[hybrid DFT (HSE06)] tetragonal ZnMgC [P42/mmc]: calculated band gap = 1.15 eV
[rev-vdW-DF2] trigonal TiSTe [P3m1], ε_biax = +2.4% in the (0001) plane: calculated band gap = 0.00 eV
[DFT-PBEsol] orthorhombic TlMoO4 [Cmmm]: calculated band gap = 0.00 eV
[DFT (r2SCAN)] orthorhombic Ni2MnHf2 [Immm]: calculated band gap = 0.00 eV
[hybrid DFT (HSE06)] monoclinic MnHf2 [C2/m], fixed Hf2Mo cell: calculated band gap = 0.00 eV
[hybrid DFT (HSE06)] orthorhombic GaAlLi2K4P4 [I222], under an applied pressure of 2 GPa: calculated band gap = 2.59 eV
[hybrid DFT (HSE06)] tetragonal Ni2Ce3B2N3 [I4/mmm], ε_biax = -1% in the (001) plane: calculated band gap = 0.00 eV
[DFT-PBEsol] rhombohedral SnHgF6 [R-3]: calculated band gap = 2.55 eV